First-principles data

Task: estimate the r²SCAN+rVV10 result for the Pt(111)/wz-ZnO(0001)/Pt(111) heterostructure under short-circuit conditions (8 cation planes thick, fcc Pt strained to fit the film, abrupt single-domain model, at the interface that the polarization points toward) (remark: not checked against measurements).
Answer: Zn(film)–Pt(electrode) contacts per unit interface area 25.9 per nm², minimum d(Zn–Pt) across the interface (film Zn, electrode Pt) 2.54 Å and average contact length d_avg from zinc in the film to platinum in the electrode 2.72 Å